low-density amorphous InGaZnO4 (4.75 g/cm³), O atom (bonded to 3 In and 1 Ga; 2.61 Å from the defect) at interstitial H (charge -1; as H on metal; nearest metals Ga at 1.7 Å, In at 2.0 Å, In at 2.4 Å, In at 3.2 Å and Ga at 3.4 Å) by LAK on r2SCAN geometries (remark: such values missed their lab check; a learned potential made the glass; usually not the lowest form at this charge) → electric quadrupole coupling constant C_Q of the O-17 nucleus -1.58 MHz